Simulation summary

| formula | system | functional | remark | EA (adiabatic, anion made up of loosely associated fragments) [eV] |
|---|---|---|---|---|
| gaseous Ru(CO)4(NCMe) | name: (acetonitrile)tetracarbonylruthenium | B2GP-PLYP-D3(BJ)//ωB97X-D3(BJ) | not checked against measurements; the ion may have a lower form | 1.50 |